Crystal; Space group; Functional; Result
tetragonal MnPdPt₂; I4/mmm, No. 139; r2SCAN+SOC; "μ_orb of Mn (spins ∥ c) 0.030 μ_B; μ_orb of Pd (spins ∥ c) -0.016 μ_B; m_orb(Mn) for M ∥ a 0.039 μ_B"
PdCr3Te8; R-3m; r2SCAN+SOC; "μ_orb of Pd (spins ∥ c) -0.006 μ_B; μ_orb of Cr (spins ∥ c) 0.008 μ_B; m_orb(Pd) for M ∥ a -0.012 μ_B; m_orb(Cr) for M ∥ a 0.012 μ_B"
orthorhombic VCoNi₁₄; Amm2, No. 38; r2SCAN+SOC; μ_orb of V (spins ∥ c) -0.016 μ_B
trigonal MnPd₃Cu₂; P3̄m1, No. 164; r2SCAN+SOC; "μ_orb of Mn (spins ∥ c) 0.013 μ_B; m_orb(Mn) for M ∥ a 0.015 μ_B"
Sc2Ti3Co2; C2/m; r2SCAN+SOC; "μ_orb of Sc (spins ∥ [0.71 0 1]) 0.002 μ_B; μ_orb of Co (spins ∥ [0.71 0 1]) 0.033 μ_B; orbital moment μL of Sc for b-axis magnetisation -0.001 μ_B; orbital moment μL of Co for b-axis magnetisation 0.024 μ_B"
tetragonal VPd₆Cu; P4/mmm, No. 123; r2SCAN+SOC; "μ_orb of V (spins ∥ c) 0.021 μ_B; m_orb(V) for M ∥ a 0.022 μ_B"
trigonal HgMnTeO₆; P312, No. 149; r2SCAN+SOC; "μ_orb of Mn (spins ∥ c) -0.017 μ_B; Mn orbital moment for magnetization along [1 1̄ 0] -0.017 μ_B"
orthorhombic FeRuIr₂; Pmmm, No. 47; r2SCAN+SOC; m_orb(Fe) for M ∥ a 0.081 μ_B
rhombohedral GeV(BO₃)₂; R3̄, No. 148; r2SCAN+SOC; μ_orb of V (spins ∥ [1 0.50 0.08]) -0.027 μ_B
Nb3Fe8Ir; P3m1; r2SCAN+SOC; "μ_orb of Ir (spins ∥ c) 0.134 μ_B; m_orb(Ir) for M ∥ a 0.135 μ_B"
tetragonal MgZrCr; P4/nmm, No. 129; r2SCAN+SOC; "μ_orb of Zr (spins ∥ c) -0.019 μ_B; μ_orb of Cr (spins ∥ c) -0.019 μ_B; m_orb(Zr) for M ∥ a -0.013 μ_B; m_orb(Cr) for M ∥ a -0.018 μ_B"
rhombohedral NiMnTeS; R3m, No. 160; r2SCAN+SOC; "μ_orb of Ni (spins ∥ c) 0.029 μ_B; μ_orb of Mn (spins ∥ c) 0.012 μ_B; μ_orb of Te (spins ∥ c) 0.002 μ_B; m_orb(Mn) for M ∥ a 0.008 μ_B"
FeVO4; Cmcm; r2SCAN+SOC; "μ_orb of Fe (spins ∥ c) 0.016 μ_B; m_orb(Fe) for M ∥ a 0.014 μ_B"
orthorhombic Cs₂CrCl₄; Cmce, No. 64; r2SCAN+SOC; "μ_orb of Cr (spins ∥ c) -0.018 μ_B; orbital moment μL of Cr for b-axis magnetisation -0.018 μ_B"
tetragonal MgMnPd₁₄; P4/mmm, No. 123; r2SCAN+SOC; "μ_orb of Mn (spins ∥ c) 0.013 μ_B; m_orb(Mn) for M ∥ a 0.015 μ_B"
Li2InVF6; P1; r2SCAN+SOC; "μ_orb of V (spins ∥ [0.91 1 −0.82]) -0.041 μ_B; μ_orb of V (spins ∥ [0.76 −0.56 1]) -0.040 μ_B"